DFT results

Formula & Symmetry & Functional & Lowest optical phonon at the zone centre (negative if imaginary) [cm⁻¹] \\
\hline
MgYAlPb2 & P3m1 & DFT (LDA) & 61.01 \\
FrInTe$_{2}$ & P6$_{3}$/mmc & DFT (PBEsol) & 23.50 \\